When rhombohedral K3LiCaCl6 [R-3c] is calculated with r2SCAN+rVV10, the formation energy is -2.38 eV/atom.
When monoclinic Er6AuAl5O18 [P21] (spin-restricted) is calculated with r2SCAN0, the formation energy is -3.40 eV/atom.
When orthorhombic ordered InSb0.75P0.25 [Pmm2] is calculated with r2SCAN+rVV10, the formation energy is -0.21 eV/atom.
When triclinic ordered Cs4.5K1.5MnW2O12 [P1] is calculated with r2SCAN+U, the formation energy is -2.09 eV/atom.
When BaPbIn2Ge8N14 [P3] is calculated with DFT-r2SCAN, the formation energy is -0.20 eV/atom.
We ran DFT-r2SCAN on tetragonal Ta3Mo2Bi2 [P4/mmm] and found that its formation energy is -0.04 eV/atom.
When rhombohedral Co5Ir [R3m] is calculated with DFT-r2SCAN, the formation energy is 0.06 eV/atom.
We ran DFT-r2SCAN on cubic NaBa3SiS3 [I-43m] and found that its formation energy is -1.79 eV/atom.
When cubic Ti2BeZn [Fm-3m] is calculated with DFT-r2SCAN, the formation energy is -0.15 eV/atom.
We ran r2SCAN+rVV10 on rhombohedral GaSCl [R3m] and found that its formation energy is -1.09 eV/atom.
When monoclinic ordered Cd0.5Zn0.5BeS2 [Pc] is calculated with r2SCAN+rVV10, the formation energy is -1.03 eV/atom.
When monoclinic NaAg3Ge2O6 [C2/m] is calculated with DFT-r2SCAN, the formation energy is -1.26 eV/atom.
When cubic Y6In2O [Fm-3m] is calculated with DFT-r2SCAN, the formation energy is -0.99 eV/atom.
When cubic ordered MgTe0.25Se0.75 [Pm-3m] is calculated with r2SCAN+rVV10, the formation energy is -1.31 eV/atom.
We ran DFT-r2SCAN on cubic Cs2ScInF6 [Fm-3m] and found that its formation energy is -3.30 eV/atom.
We ran DFT-r2SCAN on scheelite-type thulium orthovanadate and found that its formation energy is -3.30 eV/atom.
When orthorhombic vanadium(II) oxide [Pmmn] is calculated with DFT-r2SCAN, the formation energy is -2.25 eV/atom. In the lab, VO (face-centred cubic, Fm-3m) shows a formation enthalpy of -431.8 kJ/mol (298 K).
When monoclinic Ti3W [P21/m] is calculated with DFT-r2SCAN, the formation energy is 0.04 eV/atom.
We ran r2SCAN+rVV10 on rhombohedral Pb26BeS27 [R3m] and found that its formation energy is -0.67 eV/atom.
When LiVP [P4/nmm] is calculated with DFT-r2SCAN, the formation energy is -0.79 eV/atom.
When TbCo2As2 [I4/mmm] is calculated with DFT-r2SCAN, the formation energy is -0.73 eV/atom.
When tetragonal Hf3SeS [P4/nmm] is calculated with r2SCAN+D4, the formation energy is -1.19 eV/atom.
We ran DFT-r2SCAN on monoclinic Ta3Ga7Al2 [C2/m] and found that its formation energy is -0.26 eV/atom.
We ran DFT-r2SCAN on Y6ThSe8 [Fm-3m] and found that its formation energy is -2.03 eV/atom.